Q: What does r2SCAN give for In<sub>6</sub>IrO<sub>12</sub> (space group R-3)?
A: The shear modulus μ is 63 GPa and the modulus of elasticity in tension is 169 GPa.

Task: estimate the anisotropic Eliashberg theory in r2SCAN result for Ti4Ta2C5 (space group C2/m).
Answer: Tc within anisotropic Migdal-Eliashberg theory at the r2SCAN level 0.0 K

Q: What does r2SCAN give for the (1 1 1) facet of BeAl<sub>2</sub>Se<sub>4</sub> (space group Fd-3m)?
A: The ionization potential is 5.48 eV.

Task: estimate the PBEsol result for the (1 0 6) facet of Rb<sub>2</sub>In<sub>2</sub>Sb<sub>2</sub>I (space group I4/mmm).
Answer: WF 3.55 eV

Task: estimate the r2SCAN result for the Rh3AlBi2 (11-21) surface (space group P-62m, hexagonal).
Answer: surface energy σ 0.72 J/m²

Task: estimate the r2SCAN result for the (0 0 1) facet of AgGaGeSiP<sub>4</sub> (space group I-4) (remark: may be polar).
Answer: surface energy σ 0.90 J/m²

Q: What does r2SCAN, for the best-conducting or the mean polarisation give for Ca<sub>4</sub>ZrN<sub>3</sub> (space group P2<sub>1</sub>/m) (wavelength: 633, thickness: 10)?
A: The lowest plasmon excitation energy (polarization-averaged or polarized along the best-conducting direction) is 1.70 eV.

Task: estimate the r2SCAN+rVV10 result for TlSr<sub>6</sub>Ag<sub>3</sub>Te<sub>14</sub> (space group P6<sub>3</sub>/mcm).
Answer: bulk modulus B 41 GPa